Calculated properties

| crystal | symmetry | system | functional | remark | result |
|---|---|---|---|---|---|
| amorphous mixed oxide of indium, gallium and zinc in the atomic proportions 2:1:1 | - | In atom (neighbours O at 2.03, 2.04 and 2.09 Å; H at 1.75 Å; nearest metal Zn at 3.21 Å; 1.75 Å from the defect) at interstitial H (charge -1; as H on metal; nearest metals In at 1.7 Å, In at 2.1 Å, Zn at 2.5 Å, In at 3.2 Å and In at 3.4 Å) | r²SCAN | not checked against measurements; a learned potential made the glass; usually not the lowest form at this charge; includes a lasting rearrangement of the glass; without the cell's charged background, about 0.2 eV higher per unit of positive charge; with the core hole its sign may differ | initial-state In 1s core-level binding energy shift relative to the In average in the defect-free film 0.26 eV; initial-state indium 1s core-electron binding energy minus that of the same atom without the defect 0.04 eV |
| dissociation of adsorbed CH3CHC into adsorbed CH2CHC and H on the Al/Sc-terminated Al3Sc(111) surface | - | - | RPBE//rev-vdW-DF2 | not checked against measurements | reaction energy E_rxn, non-interacting separate adsorbates 0.52 eV |
| hydrogenated amorphous silicon carbonitride (SiCN:H) with 39% H (modelled as Si36N22C28H54) | - | reaction Si-N + HBr → Si-Br + H-N of one molecule with one Si-N bond, at one 1.77 Å bond picked as typical, with the attacked Si bonded to 3 N and 1 C, and the leaving N to 3 Si at angles of 118° and 122° to the bond | r2SCAN+rVV10 | barely checked against measurements; the glass is a bond-switching model; probably about 0.2 eV too low, to judge by coupled cluster on molecules; the highest of 2 saddles | E_TS (vs. free gas + empty glass) 0.13 eV |
| gas-phase dissociative electron attachment e⁻ + BHMe → BH⁻ + CH3 | - | - | r2SCAN-D4//ωB97X-D3(BJ) | not checked against measurements | reaction threshold energy from thermochemistry at 0 K 3.39 eV |
| dissociative electron attachment to gas-phase SeO3 yielding O⁻ and SeO2 | - | - | CCSD(T)//ωB97X-D3(BJ) | not checked against measurements | reaction threshold energy from thermochemistry at 0 K 0.66 eV |
| ruthenium monoaluminide (RuAl) | No. 221 | 0.2 at% Ru above stoichiometry | RPBE + dilute-defect thermodynamics | the same calculation in r2SCAN missed its lab check on diffusion in compounds; uses lower magnetic states in which it wasn't relaxed | effective diffusion activation energy at 300 °C, Al-site vacancy mechanism, E_f + E_m 4.38 eV; effective diffusion activation energy at 300 °C, Ru-site vacancy mechanism, E_f + E_m 3.90 eV; E_a = E_f + E_m for diffusion mediated by Al antisite-vacancy pairs at 300 °C, effective value 6.08 eV; E_a = E_f + E_m for diffusion mediated by Ru antisite-vacancy pairs at 300 °C, effective value 3.82 eV; effective activation energy for diffusion via the Ru interstitial at 300 °C (formation + migration) 4.56 eV |
| amorphous mixed oxide of indium, gallium and zinc in the atomic proportions 2:1:2 | - | O atom (bonded to 1 In, 2 Ga and 1 Zn; 2.80 Å from the defect) at an O vacancy holding one H (charge +1; as H on metal; the missing O was bonded to 2 Ga and 1 Zn; nearest metals Ga at 1.8 Å, Zn at 2.1 Å, Ga at 2.3 Å, Zn at 2.9 Å and In at 3.2 Å) | r²SCAN | not checked against measurements; a learned potential made the glass; without the cell's charged background, about 0.2 eV higher per unit of positive charge; with the core hole its sign may differ | initial-state O 1s core-level binding energy shift relative to the O average in the defect-free film 0.79 eV; initial-state oxygen 1s core-electron binding energy minus that of the same atom without the defect -0.10 eV |
| adsorbed SnCl4 on clean Pnma NiSi(010), with b the shortest cell edge | - | adsorbed as the whole molecule, 0.89 per square nanometre | r2SCAN+rVV10 | partly dissociated, with a bond stretched by over 18%; the thin slab distorts; the surface is metastable, as it has a lower form; at best metastable, as a reacted form is lower in r2SCAN+rVV10 | net atoms-in-molecules (Bader) charge on the adsorbate -1.28 e; Δφ upon adsorption 0.39 eV |
| 4H-carborundum | - | V_C, polytype 4H, quasicubic (k) C lattice site, defect charge +1, total spin 1/2, point group ≈ Cs | DD-PBE0 on HSE06 geometries | - | total carbon spin population 0.28 electrons; total silicon spin population 0.72 electrons |
| Ti-site-substituted SrTiO3 in the perovskite structure (1 Hf per 4 f.u.) | - | film orientation: (001), biaxial strain: +1%, space group: P1, axes: pseudocubic with a ≤ b, single domain, temperature: 0 K, fixed strain | DFT-LDA | the same calculation in r2SCAN+rVV10 missed its lab check; for one orientation of the dopants; seems to include a switch that may be irreversible; the cell is polar, so this may be a frozen ferroelectric's response; r2SCAN+rVV10 missed a lab check of how strain shifts anatase's soft mode; omits the quantum motion that keeps real SrTiO3 non-polar | out-of-plane induced polarization at 1 MV/cm (softer sense) 22.96 μC/cm2; energy stored per unit volume at a through-thickness field of 1 MV/cm of the softer polarity 9.33 J/cm³ |
| C | Fd-3m | W on C's site, in its lowest form at each charge | r²SCAN | - | lowest eigenvalue of the elastic dipole tensor in charge state -1, with the Fermi level at the VBM (positive for lattice expansion) 41.6 eV; elastic dipole P_mid (intermediate eigenvalue, positive for outward expansion of the crystal), charge -1, E_F = VBM 41.6 eV; largest principal elastic dipole component, q = -1, Fermi level referenced to and set at the VBM (positive sign for lattice dilation) 49.5 eV |
| amorphous MoO3 with 4.1 OH/nm² (model of the native oxide on Mo) | - | reaction aniline → C6H7N(H)* (in which the surface's O-H bond parts, with what it took from the surface in brackets), 1.46 nm² supercell, gas pressure 10 Pa | transition-state theory on optB88-vdW//r2SCAN+rVV10 | r2SCAN+rVV10 missed its lab check on sticking probabilities; an electron probably moves on adsorption; no saddle was found; one patch of a glass that a learned potential made; the adsorbed molecule is an ion; the product can fall back, so it assumes a further step that takes 1 s | base-10 logarithm of the per-site net rate in s⁻¹ at 150 °C, assuming no competing reactions 0.1; base-10 logarithm of the per-site net rate in s⁻¹ at 250 °C, assuming no competing reactions -2.6; base-10 logarithm of the per-site net rate in s⁻¹ at 350 °C, assuming no competing reactions -4.4; base-10 logarithm of the per-site net rate in s⁻¹ at 450 °C, assuming no competing reactions -5.8 |